First-principles data

the (10-10) Al6Ga2Fe surface [P-62m] (6.1 Å film) was studied in DFT-PBEsol, where its magnetic moment equals 0.12 μB per atom.

A sheet of InGaSe2 [P3m1] (3 layers) was studied in rev-vdW-DF2 (remark: doubtful), where its electron affinity equals 4.82 eV.

Within DFT-HSE06, the (11-20) surface of TbTlSe2 [R-3m] (4.1 Å film) is found to have a largest spin moment on one atom of 5.924 μB.

Within DFT (LDA), the (11-20) NiCo surface [P-6m2] (4.9 Å film) (remark: doubtful: it includes the strain energy of another functional's geometry) is found to have a surface energy of 3.10 J/m².

Within DFT-r2SCAN, TaCoNiSi3 [R3m] is found to have a lattice constant a of 3.858 Å, a lattice constant c of 19.38 Å, a density of 7.634 g/cm³, a mean distance to the nearest neighbour of 2.341 Å and a shortest distance between two atoms of 2.301 Å.

Within rev-vdW-DF2, a (001) film of WMoIrAg (about 10 Å thick (on the ordered crystal's own axes)) is found to have a density of states within about 0.2 eV of the Fermi level of 1.005 states/eV per atom.

Within DFT-HSE06, the (100) TaZr4C4 surface [I4/m] (10.9 Å film) is found to have a density of states within about 0.2 eV of the Fermi level of 0.367 states/eV per atom.

Within DFT-r2SCAN, As substituting for Te (next to 1 Cd, 3 Pb and 2 Sn) in Pb2CdSnTe4 [P2/m] (4.17% As) (remark: doubtful: the cells may differ in a second way, such as a distortion that only some of them made, so their differences needn't come from the stated change) is found to have a lattice constant a of 7.819 Å, a lattice constant b of 4.464 Å, a lattice constant c of 7.897 Å and a change in volume per atom of -0.254 %.

Sn replacing Ga (site 1 of 2) in Al2Ga4P3As3 [P-4m2] (1 in 16) was studied in DFT-r2SCAN, where its lattice constant a equals 3.956 Å, its lattice constant c equals 16.72 Å, its mean distance from the doped site to its 4 nearest neighbours equals 2.592 Å and its change in volume per atom equals 1.195 %.

Within HSE12s, Ti3CN2 [P4/nmm] is found to have a density of states within about 0.4 eV of the Fermi level of 0.273 states/eV per atom.

Within DFT-PBEsol, a neutral Sb vacancy defect (4-fold site) in AgPd4La2Sb3 [P-4m2] (30-atom cell) is found to have a density of states within about 0.4 eV of the Fermi level of 0.532 states/eV per atom.

Within DFT-PBEsol, a neutral O vacancy defect (site 1 of 8) in ordered Hf0.25Ti0.75O2 [Cm] (36-atom cell) (remark: doubtful: the moment doesn't fit the electron count, so bands are partly filled on this k-mesh) is found to have a theoretical widest gap near the Fermi level of 2.602 eV and a theoretical gap between filled and empty levels of 0.000 eV.